Calculated properties

Q: What does r2SCAN+rVV10 give for anti-CdCl2-type Y<sub>2</sub>C?
A: The density ρ is 4.58 g/cc, the energy relative to the most stable decomposition products is -66 meV/atom, the cohesive energy (E<sub>coh</sub>) is 5.89 eV/atom and the electronic DOS g(E<sub>F</sub>) is 0.41 per eV per atom.

Q: What does r2SCAN+rVV10 give for orthorhombic Li<sub>4</sub>Re<sub>4</sub>O<sub>7</sub>SeF<sub>16</sub> (Pma2, orthorhombic) (treated as non-magnetic)?
A: The density ρ is 5.13 g/cc and the cohesive energy (E<sub>coh</sub>) is 4.67 eV/atom.

Q: What does r2SCAN give for monoclinic (NO<sub>2</sub>)ClO<sub>4</sub> (C2/c, monoclinic)?
A: The density ρ is 2.26 g/cc, the energy relative to the most stable decomposition products is 135 meV/atom and the cohesive energy (E<sub>coh</sub>) is 2.85 eV/atom.
Measurements on (NO2)ClO4 (C2/c) find a density of 2.22 g/cm³ (solid).

Q: What does optB86b-vdW give for trigonal InGaSe<sub>3</sub> (P-3m1, trigonal)?
A: The density ρ is 5.39 g/cc and the energy relative to the most stable decomposition products is 30 meV/atom.

Q: What does r2SCAN give for tetragonal NaGdO<sub>2</sub> (I4<sub>1</sub>/amd, tetragonal)?
A: The density ρ is 6.22 g/cc, the energy relative to the most stable decomposition products is -117 meV/atom and the cohesive energy (E<sub>coh</sub>) is 5.65 eV/atom.

Q: What does r2SCAN+rVV10 give for tetragonal Te<sub>2</sub>At (P4/nmm, tetragonal)?
A: The density ρ is 6.76 g/cc, the energy relative to the most stable decomposition products is 53 meV/atom and the electronic DOS g(E<sub>F</sub>) is 0.29 per eV per atom.

Q: What does r2SCAN give for ScVO4 (Cmcm)?
A: The density ρ is 3.40 g/cc, the energy relative to the most stable decomposition products is 13 meV/atom and the cohesive energy (E<sub>coh</sub>) is 6.47 eV/atom.
As measured, ScVO4 (I41/amd) has a density of 3600 kg/m³.

Q: What does r2SCAN give for trigonal Tl<sub>2</sub>TiF<sub>6</sub> (P-3m1, trigonal)?
A: The density ρ is 6.53 g/cc, the energy relative to the most stable decomposition products is -41 meV/atom and the cohesive energy (E<sub>coh</sub>) is 4.57 eV/atom.

Q: What does PBE give for LaFeGe3 (I4mm)?
A: The density ρ is 7.18 g/cc, the energy relative to the most stable decomposition products is -59 meV/atom, the cohesive energy (E<sub>coh</sub>) is 4.60 eV/atom and the electronic DOS g(E<sub>F</sub>) is 0.52 per eV per atom.

Task: estimate the r2SCAN+rVV10 result for tetragonal PbICl (P4/nmm, tetragonal).
Answer: density ρ 6.74 g/cc, energy relative to the most stable decomposition products 15 meV/atom and cohesive energy (E<sub>coh</sub>) 3.05 eV/atom

Task: estimate the PBE result for rhombohedral CsLuTh<sub>3</sub>As<sub>5</sub> (R3m, rhombohedral).
Answer: density ρ 7.70 g/cc, cohesive energy (E<sub>coh</sub>) 5.06 eV/atom and electronic DOS g(E<sub>F</sub>) 0.23 per eV per atom

Q: What does r2SCAN give for rhombohedral CsSbF<sub>6</sub> (R-3, rhombohedral)?
A: The density ρ is 4.23 g/cc and the cohesive energy (E<sub>coh</sub>) is 3.86 eV/atom.

Task: estimate the r2SCAN result for rhombohedral LiMgH<sub>3</sub> (R3c, rhombohedral).
Answer: density ρ 1.22 g/cc, energy relative to the most stable decomposition products 9 meV/atom and cohesive energy (E<sub>coh</sub>) 2.40 eV/atom

Task: estimate the r2SCAN result for tetragonal NpSbO (P4/nmm, tetragonal).
Answer: density ρ 9.51 g/cc, energy relative to the most stable decomposition products 15 meV/atom, cohesive energy (E<sub>coh</sub>) 5.43 eV/atom and electronic DOS g(E<sub>F</sub>) 0.17 per eV per atom

Task: estimate the r2SCAN result for orthorhombic BeSiN<sub>2</sub> (Pna2<sub>1</sub>, orthorhombic).
Answer: density ρ 3.19 g/cc and cohesive energy (E<sub>coh</sub>) 5.88 eV/atom
In the lab, BeSiN2 (wurtzite, P63mc) shows a density of 3.24 g/cm³ (calculated from lattice parameters, X-ray).

Q: What does r2SCAN give for orthorhombic ZrRhAs (Pnma, orthorhombic)?
A: The density ρ is 9.02 g/cc, the energy relative to the most stable decomposition products is -123 meV/atom, the cohesive energy (E<sub>coh</sub>) is 5.82 eV/atom and the electronic DOS g(E<sub>F</sub>) is 0.07 per eV per atom.

Task: estimate the r2SCAN result for Sr2BN2F (Pnma).
Answer: density ρ 3.94 g/cc, energy relative to the most stable decomposition products -18 meV/atom and cohesive energy (E<sub>coh</sub>) 5.42 eV/atom
In the lab, Sr2BN2F (orthorhombic) shows a density of 3.933 g/cm³ (X-ray density).

Q: What does r2SCAN give for orthorhombic Mg<sub>3</sub>Pd<sub>5</sub> (Pbam, orthorhombic)?
A: The density ρ is 8.17 g/cc, the energy relative to the most stable decomposition products is 0 meV/atom, the cohesive energy (E<sub>coh</sub>) is 3.83 eV/atom and the electronic DOS g(E<sub>F</sub>) is 0.27 per eV per atom.

Task: estimate the r2SCAN result for monoclinic KTlCO<sub>3</sub> (C2/c, monoclinic).
Answer: density ρ 5.15 g/cc, energy relative to the most stable decomposition products 10 meV/atom and cohesive energy (E<sub>coh</sub>) 4.74 eV/atom

Task: estimate the r2SCAN+rVV10 result for antiperovskite La<sub>3</sub>AlN.
Answer: density ρ 5.79 g/cc, energy relative to the most stable decomposition products -73 meV/atom, cohesive energy (E<sub>coh</sub>) 5.15 eV/atom and electronic DOS g(E<sub>F</sub>) 0.46 per eV per atom

Q: What does r2SCAN give for SrHg2F6 (Immm)?
A: The density ρ is 7.48 g/cc, the energy relative to the most stable decomposition products is 7 meV/atom and the cohesive energy (E<sub>coh</sub>) is 3.37 eV/atom.

Task: estimate the r2SCAN result for cubic Hg<sub>4</sub>SF<sub>6</sub> (Fd-3m, cubic).
Answer: density ρ 8.50 g/cc, energy relative to the most stable decomposition products 20 meV/atom and cohesive energy (E<sub>coh</sub>) 2.30 eV/atom

Q: What does r2SCAN give for cubic ZrAs (Fm-3m, cubic)?
A: The density ρ is 6.78 g/cc, the energy relative to the most stable decomposition products is 65 meV/atom, the cohesive energy (E<sub>coh</sub>) is 5.55 eV/atom and the electronic DOS g(E<sub>F</sub>) is 0.50 per eV per atom.

Q: What does PBE give for tetragonal Rh<sub>2</sub>InTe (P4/nmm, tetragonal)?
A: The density ρ is 8.56 g/cc, the energy relative to the most stable decomposition products is 88 meV/atom, the cohesive energy (E<sub>coh</sub>) is 4.32 eV/atom and the electronic DOS g(E<sub>F</sub>) is 0.75 per eV per atom.